| Formula | Space group | Functional | Remark | ΔEf [eV/atom] |
|---|---|---|---|---|
| AlNbO₄ | No. 115 | WC | doubtful: it includes the strain energy of another functional's geometry | -2.71 |